Simulation summary

Crystal; Case; Theory; Result
gaseous Y(EtCp)3⁺; doublet, cation of: tris(ethylcyclopentadienyl)yttrium; ωB97X-D3(BJ); "shortest Y-C distance (center to ligand) 2.573 Å; longest Y-C distance (center to ligand) 2.840 Å; smallest EtCp-Y-EtCp angle 117 degrees; largest EtCp-Y-EtCp angle 126 degrees"
gaseous YCp3(PMe3); -; PBE0-D3(BJ); "shortest Y-C distance (centre to ligand) 2.681 Å; longest Y-C distance (centre to ligand) 2.733 Å; Y-P distance (centre to ligand) 2.888 Å; intrinsic atomic orbital charge on the central Y 1.05 e; Bader charge on the central Y 1.91 e"
gaseous YCp3(NCMe); NCMe: acetonitrile; PBE0-D3(BJ); "shortest Y-C distance (centre to ligand) 2.682 Å; longest Y-C distance (centre to ligand) 2.737 Å; Y-N distance (centre to ligand) 2.465 Å; intrinsic atomic orbital charge on the central Y 1.17 e; Bader charge on the central Y 1.97 e"
gaseous YCp3(AsH3); -; PBE0-D3(BJ); "shortest Y-C distance (centre to ligand) 2.670 Å; longest Y-C distance (centre to ligand) 2.728 Å; Y-As distance (centre to ligand) 2.972 Å; intrinsic atomic orbital charge on the central Y 1.07 e; Bader charge on the central Y 1.91 e"